Q: What does r²SCAN+rVV10 give for a neutral vacancy on the S sublattice (next to 1 Nb and 2 V) in a sheet of NbMoVS₆ (27-atom simulation cell, with respect to the elemental phases)?
A: The defect formation enthalpy ΔH_f is 1.7 eV.

Task: estimate the SevenNet-l3i5 (machine-learned potential) result for a neutral vacancy on the Ta sublattice in PdTa₂Ti₅ in Fmm2, no. 42 (32-atom simulation cell, with respect to the elemental phases) (remark: doubtful).
Answer: defect formation enthalpy ΔH_f 1.0 eV

Q: What does DFT-r2SCAN give for a neutral Ga-on-Ti antisite in GaMo₂TiC₂ in P6₃/mmc, no. 194 (48-atom simulation cell, with respect to the elemental phases)?
A: The defect formation enthalpy ΔH_f is 5.4 eV.

Task: estimate the DFT-PBEsol result for a neutral Mg-on-As antisite in Pd₂MgAs in Pnma, no. 62 (32-atom simulation cell, with respect to the elemental phases).
Answer: defect formation enthalpy ΔH_f 0.5 eV